Simulation summary

orthorhombic ZrTiPt₂Si₄ in No. 38, m/n superlattice, m = 1, n = 1
functional: DFT-LDA
DOS within ~0.4 eV of E_F: 0.326 states/eV per atom

monoclinic VFe₂Pt₂ in No. 12
functional: r2SCAN meta-GGA
remark: doubtful
DOS within ~0.4 eV of E_F: 0.721 states/eV per atom
spin polarisation in the vicinity of the Fermi level: -32.45 %
largest atomic spin magnetic moment: 3.003 μ_B

hexagonal YSiGe in No. 191, m/n superlattice, m = 4, n = 4
functional: mBEEF
DOS within ~0.4 eV of E_F: 0.488 states/eV per atom

tetragonal CdHgTe₂ in No. 129, m/n superlattice, m = 4, n = 4
functional: GGA-PBEsol
DOS within ~0.4 eV of E_F: 0.493 states/eV per atom